Computed values

Q: What does HSE06@PBE give for InAlO3 [R32] (-4.5% biaxial strain in the (0001) plane, other dimensions held)?
A: The calculated minimum direct band gap is 5.330 eV.

Q: What does PBE+D3(BJ) give for 6H-CdI2 [P-3m1] (remark: without LO-TO splitting)?
A: The highest optical phonon frequency at Γ is 146 cm⁻¹.

Task: estimate the GGA-PBE result for NiAs-type ScTe.
Answer: volume per atom 26 Å³/atom

Q: What does Stillinger-Weber (force field) give for CdZn4S4Te [R3m, #160] (ε_biax = -1% in the (0001) plane)?
A: The volume per atom is 22 Å³/atom.

Task: estimate the GGA-PBEsol result for Li2O [Pn-3m] (remark: doubtful: the cell is unstable against strain in DFT).
Answer: single-crystal elastic constant C11 47.61 GPa, single-crystal elastic constant C12 56.29 GPa and single-crystal elastic constant C44 31.86 GPa

Task: estimate the r²SCAN result for SnSi7 [P-43m] (on the lattice of Si7Ge).
Answer: calculated minimum direct band gap 0.268 eV

Task: estimate the GGA-PBEsol result for nitratine (NaNO3) [R-3c, #167] (uniaxial [11-20] strain of +1%) (remark: doubtful).
Answer: directional harmonic mean hole mass ⟨1/m_h*⟩⁻¹ 6.859 m0

Task: estimate the GGA-PBE result for Mn2FeGe [Ama2].
Answer: calculated band-gap energy 0.0 eV

Q: What does PET-MAD-S 1.6 (machine-learned potential) give for Sn2Ge3SiN8 [Pm, #6]?
A: The E_form is -0.2 eV/atom.

Task: estimate the LDA result for Zn2PtGa intermetallic [F-43m, #216].
Answer: D(E) averaged from about 0.2 eV below to about 0.2 eV above E_F 0.251 states/eV per atom and mean magnitude of the group velocity on the Fermi surface 10.33 10⁵ m/s

Task: estimate the PBE+D3(BJ) result for Al2NP [R3m, #160] (ε_biax = +1% in the (0001) plane).
Answer: frequency of the lowest Γ-point optical mode (negative values denote imaginary frequencies) 150.5 cm⁻¹

Task: estimate the GFN1-xTB (tight binding) result for In5GaAl2N8 [Cm] (-1.2% biaxial strain in the (001) plane).
Answer: E(ε) − E(0) 1.899 meV/atom and mean in-plane stress (negative in compression) -1.657 GPa

Task: estimate the PBE+D3 result for Ge5SiN8 [F-43m, #216] (ε_biax = -3% in the (001) plane).
Answer: calculated minimum direct band gap 1.751 eV

Q: What does AM05 give for cubic perovskite PbSnO3 [Pm-3m]?
A: The electron effective mass is 0.25 m0.

Q: What does GGA-PBE give for the magnesium manganese telluride Mg3MnTe4 [P-4m2, #115] (ε_biax = +1.5% in the (001) plane)?
A: The out-of-plane strain normal to (001) is -2.022 %.

Q: What does r²SCAN give for Ni3Pd3Sn2 [Pmm2]?
A: The D(E) averaged from about 0.2 eV below to about 0.2 eV above E_F is 0.535 states/eV per atom.

Task: estimate the GGA-PBEsol result for Y4N3F3 [C2].
Answer: D_calc 4.901 g/cm^3, mean NN distance 2.240 Å, a 11.21 Å, lattice parameter b 5.338 Å, unit-cell edge length c 5.902 Å and β (conventional cell) 119.3 deg

Task: estimate the WC result for HgSnCO [R3m, #160] (sheared by +1.8% between the [1-100] and [0001] axes).
Answer: E(ε) − E(0) 0.576 meV/atom and shearing stress (τ) 0.621 GPa

Q: What does r²SCAN give for low-temperature Mn4Al11 (ε_biax = +3.6% in the (100) plane) (remark: doubtful)?
A: The mean in-plane stress (negative in compression) is 6.859 GPa.

Task: estimate the PET-OMAD-S (machine-learned potential) result for the barium lead tin oxide Ba2PbSnO6 [P4/mmm, #123] (ε_biax = -3% in the (001) plane).
Answer: E(ε) − E(0) 25.61 meV/atom and mean in-plane stress (negative in compression) -9.734 GPa

Task: estimate the WC result for VZn3 intermetallic [Pm-3m, #221] (-4.5% biaxial (001) strain at constant perpendicular cell length).
Answer: frequency of the lowest Γ-point optical mode (negative values denote imaginary frequencies) 185.9 cm⁻¹

Q: What does PBE+D3(BJ) give for Mo3NbS4Se4 [P3m1, #156]?
A: The E_form is -0.9 eV/atom.

Q: What does GGA-PBE give for the cadmium manganese sulfide Cd3MnS4 [Amm2, #38]?
A: The E_form is -0.6 eV/atom.

Q: What does LDA give for Ga2AlPAs2 [Imm2] (+2.4% uniaxial strain along [001])?
A: The calculated minimum direct band gap is 1.179 eV.